[r2SCAN+rVV10] TlNbO2F2 (space group P31m): rigidity modulus = 19 GPa, Young modulus = 49 GPa
[r2SCAN] ZrTaC2 (space group R-3m): rigidity modulus = 209 GPa, Young modulus = 503 GPa
[r2SCAN] half-Heusler LuPtSb: rigidity modulus = 56 GPa, Young modulus = 145 GPa
[r2SCAN] LuSc6Se8 (space group Fm-3m): rigidity modulus = 50 GPa, Young modulus = 123 GPa